First-principles data

[r²SCAN+rVV10] orthorhombic Pd2Ba6Ge (No. 69): worst-axis ρ0λ = 197 ×10⁻¹⁶ Ω m²
[r²SCAN] orthorhombic Ca7Sr5 (No. 25): worst-axis ρ0λ = 186 ×10⁻¹⁶ Ω m², transport spin polarization = 16 %
[r²SCAN+rVV10] orthorhombic CuBa3 (No. 63): worst-axis ρ0λ = 101 ×10⁻¹⁶ Ω m²
[r²SCAN+rVV10] Sr6Au2Ga (Fmmm): worst-axis ρ0λ = 60.2 ×10⁻¹⁶ Ω m²
[r²SCAN+rVV10] rhombohedral AlPdCa2 (No. 160): worst-axis ρ0λ = 18.0 ×10⁻¹⁶ Ω m², transport spin polarization = 3 %
[r²SCAN] monoclinic Zn3Pt2Ba4 (No. 12): worst-axis ρ0λ = 67.5 ×10⁻¹⁶ Ω m²
[r²SCAN] orthorhombic Ni2Mn3Y (No. 38): worst-axis ρ0λ = 29.6 ×10⁻¹⁶ Ω m²
[r²SCAN] tetragonal BiHf2 (No. 139): worst-axis ρ0λ = 23.4 ×10⁻¹⁶ Ω m²